With r2SCAN meta-GGA, we obtain for a titanium dopant on a ruthenium site (Ti_Ru) in CsCl-type ruthenium aluminide (1 out of 16) a ΔE_sub of -0.07 eV.
Calculations on the (100) surface of Ga3Al2P5 (Imm2) (7.7 Å film) with HSE06 hybrid DFT yield a calculated smallest direct gap of 2.057 eV.
With r2SCAN meta-GGA, we obtain for a neutral Se vacancy (next to 3 Ni) in a sheet of IrNi3Se8 (36-atom cell) a N(E) within ~0.4 eV of E_F of 0.484 states/eV per atom.
Calculations on the (0 0 1) face of In2SnO5 (Cmcm) (thickness t = 10.5 Å) with SG4 yield a calculated energy gap of 1.50 eV.
Calculations on In substituting for Cd in BaPt2Cd4 (P42/mnm) (1 in 16) with r2SCAN meta-GGA yield a cell length a of 8.448 Å, a lattice parameter c of 4.460 Å, an avg. dopant–NN distance (9 neighbors) of 3.002 Å and a per-atom volume change ΔV/V_0 of 0.278 %.
With r2SCAN meta-GGA, we obtain for NaRuO3 (C2/m) a formation energy from the elements of -1.33 eV per atom.
Calculations on a neutral antimony antisite on the calcium site (Sb_Ca) in CaScSb (I4/mmm) (30-atom simulation cell, with respect to the elemental phases) with DFT (PBEsol) yield a formation energy E_f of 1.13 eV.
With r2SCAN+SOC, we obtain for the (0 0 1) face of ZrPtSi2 (Cmcm) (thickness t = 7.8 Å) an E_vac − E_F of 4.45 eV.